Formula & Symmetry & Case & Method & Remark & Mean Fermi velocity v_F [×10⁵ m/s] \\
\hline
CaZn2 & Imma & r2SCAN structure, axes a < b < c & DFT (PBEsol) & - & 6.27 \\
Ir5Sc2SiB2 & P4/mbm & crystal structure from r2SCAN & HSE06 hybrid DFT & - & 5.71 \\
Nb2Se & C2/m & crystal structure from r²SCAN, cell edges b, c, a in order of increasing length & r2SCAN meta-GGA & - & 3.11 \\
ReTaSi & Ima2 & r2SCAN-optimized geometry with lattice parameters c < a < b & r2SCAN with spin–orbit coupling & - & 2.62 \\
CrB-type SrGe & - & r2SCAN-optimized geometry with lattice parameters c < a < b & LAK & - & 5.48 \\
B2 InY & Pm-3m & crystal structure from r2SCAN & r2SCAN with spin–orbit coupling & - & 6.45 \\
Ru2Y5 & C2/c & crystal structure from r²SCAN, cell edges b, c, a in order of increasing length & DFT (PBEsol) & - & 2.17 \\
NiCaN & P4_2/mmc & crystal structure from r2SCAN & r2SCAN meta-GGA & - & 4.68 \\
PtYP & P-6m2 & crystal structure from r2SCAN & HSE06 hybrid DFT & - & 7.26 \\
Cu4Bi5S10 & C2/m & crystal structure from r²SCAN, cell edges b, c, a in order of increasing length & HSE06 hybrid DFT & - & 3.22 \\
AgMo6Te6 & C2/m & r2SCAN structure, axes b < c < a & r2SCAN meta-GGA & without dispersion, so weakly bound layers or chains may lie too far apart & 2.40 \\
PdSb2 & Pa-3 & crystal structure from r2SCAN & LAK & - & 5.23 \\
cubic Laves phase Au2Na & - & crystal structure from r2SCAN & r2SCAN meta-GGA & - & 10.5 \\
B2 ScRu & Pm-3m & r2SCAN structure & HSE06 hybrid DFT & - & 9.45 \\
tetragonal Pt2LaGe2 & - & crystal structure from r2SCAN & r2SCAN with spin–orbit coupling & - & 5.26 \\
Zr9Ni11 & I4/m & r2SCAN structure & HSE06 hybrid DFT & - & 3.21 \\
Bi2Pd & I4/mmm & crystal structure from r2SCAN & DFT (PBEsol) & without dispersion, so weakly bound layers or chains may lie too far apart; the lattice has imaginary phonons at 295 K in one or more functionals & 9.75 \\
Hg2K & Imma & r²SCAN geometry, a < b < c setting & HSE06 hybrid DFT & - & 7.56 \\
CoLaGe3 & I4mm & crystal structure from r2SCAN & DFT (PBEsol) & - & 4.82 \\
Sn3CuZr5 & P6_3/mcm & crystal structure from r2SCAN & r2SCAN with spin–orbit coupling & - & 2.81 \\
NiTiAs & Pnma & structure optimized with r2SCAN, axes chosen so that c > a > b & r2SCAN meta-GGA & - & 2.00 \\
Nb2CAs MAX phase & P6_3/mmc & crystal structure from r2SCAN & r2SCAN with spin–orbit coupling & - & 6.70 \\
LaAu2 & P6/mmm & r2SCAN structure & HSE06 hybrid DFT & the lattice has imaginary phonons at 295 K in one or more functionals & 7.34 \\
Mo6AgS8 Chevrel phase & - & crystal structure from r2SCAN & HSE06 hybrid DFT & - & 2.57 \\
GaK & Pnma & crystal structure from r²SCAN, cell edges b, c, a in order of increasing length & r2SCAN with spin–orbit coupling & - & 5.21 \\
Cd3Y & Cmcm & r2SCAN-optimized geometry with lattice parameters c < a < b & DFT (PBEsol) & - & 6.44 \\
Cu4KS3 & P4/mmm & crystal structure from r2SCAN & DFT (PBEsol) & - & 2.90 \\
delafossite CoPdO2 & R-3m & r2SCAN structure & LAK & - & 6.92 \\
Hg3Mg5 & P6_3/mcm & crystal structure from r2SCAN & HSE06 hybrid DFT & - & 10.7 \\
LuCuSb2 & P4/nmm & r2SCAN structure & r2SCAN with spin–orbit coupling & - & 9.74 \\
Pb3CuHf5 & P6_3/mcm & crystal structure from r2SCAN & r2SCAN meta-GGA & - & 3.37 \\
Cu9Mg2La & P6_3/mmc & crystal structure from r2SCAN & r2SCAN with spin–orbit coupling & - & 4.70 \\